First-principles data

Crystal  Space group  System  Theory  a [Å]  Unit-cell edge length c [Å]  D<sub>calc</sub> [g/cm3]  Mean nearest-neighbour distance [Å]  Minimum distance from Mo to its nearest neighbors [Å]  d<sub>max</sub> from Mo to its first coordination shell [Å]
Mo<sub>2</sub>SSe<sub>3</sub>  P3m1  (0001) in-plane biaxial strain of -1.5%  PBE+D3(BJ)  3.197  12.63  6.845  2.477  2.401  2.522